First-principles data

WC gives a (010)-oriented surface of monoclinic AsCa2NZn (P21/m) (thickness t = 5.7 Å) an ionization energy of 3.44 eV.
r²SCAN predicts that a (11-20)-oriented surface of trigonal As2AuLaZn (P3m1) (thickness t = 6.5 Å) has an ionization energy of 4.17 eV.
PBEsol+U gives H substituting for F in a sheet of UO2F2 (1 in 14) an ionization energy of 8.79 eV.
TASK predicts that a nanosheet of monoclinic Cl2PtS2 (C2/m) (4-layer slab) has an ionization energy of 7.14 eV.
GGA-PBEsol predicts that a (11-20)-oriented surface of rhombohedral GdKS2 (R-3m) (thickness t = 6.1 Å) has an ionization energy of 4.15 eV.
HISS predicts that a nanosheet of Ga6SeTe5 (remark: doubtful) has an ionization energy of 5.78 eV.
TASK predicts that a thin (010)-oriented layer of Cu2S3Si (roughly 11 angstroms thick, using the ordered phase's crystallographic axes, outermost sulfur atoms replaced by selenium) has an ionization energy of 4.35 eV.
WC gives the (10-11) surface of InSnBr3 (R-3) (12.8 Å film) an ionization energy of 5.13 eV.
LDA gives a neutral S-on-P antisite in a sheet of CaPS3 (40-atom supercell) (remark: doubtful) an ionization energy of 5.58 eV.
SCAN+rVV10 predicts that a (001)-oriented surface of monoclinic CuIrS2 (C2/m) (thickness t = 12.2 Å) has an ionization energy of 5.11 eV.
optB88-vdW gives a (11-20)-oriented surface of trigonal AsBaTl (P3m1) (thickness t = 9.2 Å) an ionization energy of 3.73 eV.
r2SCAN+D3(BJ) predicts that a (100)-oriented surface of tetragonal H4PdRb2 (P42/mnm) (thickness t = 14.5 Å) has an ionization energy of 4.55 eV.
optB88-vdW gives a (010)-oriented surface of monoclinic barium carbide (C2/c) (thickness t = 9.4 Å) an ionization energy of 4.21 eV.
GGA-PBEsol gives a (010)-oriented surface of monoclinic Ag2F4Pd (P21/c) (thickness t = 4.4 Å) an ionization energy of 6.63 eV.
GGA-PBEsol predicts that a (100)-oriented surface of tetragonal K2NaNbSe4 (I-42m) (thickness t = 8.0 Å) (remark: doubtful: the cells may differ in a second way, such as a distortion that only some of them made, so their differences needn't come from the stated change) has an ionization energy of 5.75 eV.
r2SCAN+SOC gives a (100)-oriented surface of tetragonal Ba2S6Th (P42/nmc) (thickness t = 5.5 Å) an ionization energy of 4.71 eV.